## NaIn2NpCl6 in C2/m
r2SCAN+rVV10 results
Na–Cl nearest-neighbor distance: 2.71 Å
Np–Cl nearest-neighbor distance: 2.72 Å
In–Cl nearest-neighbor distance: 3.15 Å

## Pd6Cu5Al in Cmmm
DFT (r2SCAN) results
occupation n_4d per Pd atom: 9.5
Pd 4d-band center vs. EF (occupied states): -2.96 eV
occupation n_3d per Cu atom: 9.8
Cu 3d-band center vs. EF (occupied states): -2.16 eV
occupation n_3p per Al atom: 2.1
Al 3p-band center vs. EF (occupied states): -4.15 eV

## triclinic C4N5S3 in P-1, #2
r2SCAN+rVV10 results
elastic modulus c44: 12.1 GPa
elastic modulus c55: 15.8 GPa
elastic modulus c66: 16.6 GPa
elastic modulus c14: 4.8 GPa
elastic modulus c15: 3.8 GPa
elastic modulus c16: 4.5 GPa

## hexagonal Mg2IrGe in P6_3/mmc, #194
DFT (r2SCAN) results
DOS at EF with SOC: 0.28 per eV per atom

## tetragonal Ti2Ni9Pt in P4/mmm, #123
DFT (r2SCAN) results
remark: metallic, and in good metals electrons carry most of the heat
ratio of bulk modulus to shear modulus: 2.38
longitudinal sound velocity vL: 5.86 km/s
transverse wave speed cT: 3.04 km/s
Debye velocity: 3.40 km/s
Debye temperature: 448 K
κph,min: 1.3 W m-1 K-1

## SrNiSi in Pnma
DFT (r2SCAN) results
optical absorption per unit volume of a small spherical particle in water between 400 and 700 nm: 26 μm²/μm³
optical absorption per unit volume of a small spherical particle in water between 700 and 1350 nm: 7.9 μm²/μm³

## CeRhAs in Pnma
DFT (r2SCAN) results
principal component of the electric field gradient at the rhodium site: 15.9 ×10²¹ V/m²
quadrupole asymmetry parameter for rhodium: 0.31
principal component of the electric field gradient at the arsenic site: -4.09 ×10²¹ V/m²
quadrupole asymmetry parameter for arsenic: 0.06
absolute value of the nuclear quadrupole coupling constant of arsenic: 30.8 MHz
highest zero-field quadrupole resonance frequency of the As nuclei: 15.4 MHz

## Ba3SrMg2 in P4/mmm
DFT (r2SCAN) results
occupation n_5p per Ba atom: 6.0
Ba 5p-band center vs. EF (occupied states): -14.38 eV

## tetragonal IrAgIn4 in I4/mcm, #140
DFT (r2SCAN) results
occupation n_5d per Ir atom: 8.2
Ir 5d-band center vs. EF (occupied states): -2.52 eV
occupation n_4d per Ag atom: 9.7
Ag 4d-band center vs. EF (occupied states): -5.39 eV
occupation n_5s per In atom: 1.2
In 5s-band center vs. EF (occupied states): -5.49 eV

## orthorhombic Sc6PtZn5 in Cmmm, #65
DFT (r2SCAN) results
optical reflectivity R at 450 nm: 43 %
optical reflectivity R at 550 nm: 47 %
optical reflectivity R at 633 nm: 49 %
optical reflectivity R at 650 nm: 50 %

## orthorhombic Y2ZnIn2 in Amm2, #38
DFT (r2SCAN) results
PDOS(EF) of yttrium 4d orbitals per eV per atom of Y: 1.03
PDOS(EF) of zinc 3d orbitals per eV per atom of Zn: 0.014
PDOS(EF) of indium 5s orbitals per eV per atom of In: 0.017
PDOS(EF) of indium 5p orbitals per eV per atom of In: 0.33

## tetragonal La2Pd3CuSi4 in P-4m2, #115
DFT (r2SCAN) results
width of the energy range where the principal components of Re ε differ in sign: 0.00 eV
average interband contribution to Im(ε) in the 800–2500 nm range: 27

## orthorhombic CsBa2NpO5 in Immm, #71
r2SCAN+U results
mean Bader basin volume V_Bader of Cs: 34.9 Å³
mean Bader basin volume V_Bader of Ba: 25.4 Å³
mean Bader basin volume V_Bader of Np: 14.9 Å³
mean Bader basin volume V_Bader of O: 16.2 Å³

## monoclinic Mn(IO3)2 in P2_1, #4
DFT (r2SCAN) results
elastic modulus c44: 25.5 GPa
elastic modulus c55: 29.8 GPa
elastic modulus c66: 17.3 GPa
elastic modulus c15: 1.0 GPa
elastic modulus c25: 0.2 GPa
elastic modulus c35: -1.2 GPa

## triclinic RbSbBrF3 in P-1, #2
DFT (r2SCAN) results
pressure coefficient of the band gap dE_g/dP: -5.3 meV/GPa
calculated derivative of the band gap with respect to ln V: 0.09 eV
calculated volume deformation potential of the minimum direct band gap: 0.08 eV
bulk modulus: 17.0 GPa

## tetragonal Sc3Ni2Al in P4/mmm, #123
DFT (r2SCAN) results
Sc–Ni nearest-neighbor distance: 2.70 Å
Sc–Al nearest-neighbor distance: 2.96 Å

## NaGaGe2O6 in C2/c
r2SCAN shifted to the HSE06 gap results
index of refraction at 589 nm for light polarized 4° from the c-axis: 1.77
refractive index nb at 589 nm: 1.78
RI at 589 nm (almost normal to the bc plane): 1.80

## CrRhSbO6 in P42nm
r2SCAN+U results
density of states effective mass for electrons: 8.5 m₀
300 K effective density of conduction-band states NC: 6.2e+20 cm⁻³
separation between the lowest conduction band and the next one of the same spin: 0.00 eV
energy separation to the opposite-spin conduction band minimum: 1.47 eV
mh*: 2.3 m₀
valence-band density-of-states effective mass: 4.0 m₀

## orthorhombic Fr2MnTiS4 in Fddd, #70
r2SCAN+rVV10 results
mean Bader basin volume V_Bader of Fr: 43.5 Å³
mean Bader basin volume V_Bader of Mn: 13.5 Å³
mean Bader basin volume V_Bader of Ti: 10.1 Å³
mean Bader basin volume V_Bader of S: 36.2 Å³

## CuC2O4·3H2O in Pcca
r2SCAN+U+rVV10 results
total magnetic moment per atom: 0.06 μB per atom

## Zr4PdAl in I422
DFT (r2SCAN) results
unscreened plasma frequency: 2.46 eV
root-mean-square Fermi velocity: 2.04 ×10⁵ m/s
electrical resistivity times electron MFP: 19.5 ×10⁻¹⁶ Ω m²
smallest principal plasma frequency: 2.03 eV
maximum plasma frequency: 3.14 eV
product of bulk resistivity and mean free path (ρ0λ) along the optimal axis: 13.9 ×10⁻¹⁶ Ω m²

## orthorhombic Ta3CAs in Cmcm, #63
DFT (r2SCAN) results
mean atoms-in-molecules (AIM) charge on Ta: 1.19 e
mean atoms-in-molecules (AIM) charge on C: -2.06 e
mean atoms-in-molecules (AIM) charge on As: -1.52 e

## monoclinic Mg3Pd4Al7 in C2/m, #12
DFT (r2SCAN) results
unscreened plasma frequency: 4.85 eV
root-mean-square Fermi velocity: 6.86 ×10⁵ m/s
electrical resistivity times electron MFP: 15.9 ×10⁻¹⁶ Ω m²
smallest principal plasma frequency: 3.80 eV
maximum plasma frequency: 6.03 eV
product of bulk resistivity and mean free path (ρ0λ) along the optimal axis: 11.0 ×10⁻¹⁶ Ω m²

## monoclinic Cs3TlCe2S6 in C2/m, #12
r2SCAN+rVV10 shifted to the HSE06 gap results
calculated excess of the optical onset over the energy gap: 0.28 eV
direct absorption onset at α = 10 μm⁻¹: 2.24 eV
absorption coefficient at 589 nm from direct transitions: 6.4 per μm
η_max of an ideal 0.5 μm thick solar cell (direct transitions only): 24.2 %